* WSeTe (space group R3m), sheet, 2 layers: DFT-LDA energy of cleavage 0.25 J/m2
* ordered In0.5Al0.5Sb (11-20) surface (space group R3m, No. 160), 9.0 Å thick layer: DFT-LDA (remark: doubtful: it includes the strain energy of another functional's geometry) specific surface energy 0.58 J/m2
* bcc In (110) surface, 7.9 Å thick layer: GGA-PBEsol WF 4.04 eV [experiment: In (I4/mmm): work function 4.06 eV (photoemission)]
* NiO (001) surface (space group Fm-3m, No. 225), 4.2 Å thick layer: GGA-PBE (remark: not the ground state) specific surface energy 0.55 J/m2